* o-HfO2 (Pca21, #29), Si-Sc pair (Si_Hf–Sc_Hf), charge 0, spin 1/2, about C1 symmetry, nucleus: Sc with 7 O at 2.03 to 2.57 Å, part of the defect, 2.57 Å from the atom with the most spin: DD-PBE0 on HSE06 geometries (remark: not checked against measurements; a lower, rearranged state exists; the electron may be partly the host's own) quadrupole coupling eQVzz/h of ⁴⁵Sc -33.4 MHz
* AlN, Sc-B pair (Sc_Al–B_Al), charge +1, spin 1/2, about Cs symmetry, nucleus: Sc with 4 N at 2.03 to 2.12 Å, part of the defect, 3.01 Å from the atom with the most spin: PBEsol on HSE06 geometries (remark: not checked against measurements) quadrupole coupling eQVzz/h of ⁴⁵Sc -10.8 MHz